Compound	Space group	System	Method	Result
CrCoAs₂(100) slab	Pmn2₁	d_slab = 6.9 Å	DFT-LDA	density of states within about 0.4 eV of the Fermi level 1.019 states/eV per atom; spin polarisation near the Fermi level 18.30 %; largest spin moment on one atom 2.729 μB
C15 V₂Ta	-	-	HISS	density of states within about 0.4 eV of the Fermi level 1.068 states/eV per atom
Nb₂Ta₃V₂C₇	R3m	-	rev-vdW-DF2	density of states within about 0.4 eV of the Fermi level 0.398 states/eV per atom
Y5Zr3N8	R-3m	neutral Zr vacancy, 32-atom cell	GGA-PBEsol	density of states within about 0.4 eV of the Fermi level 0.121 states/eV per atom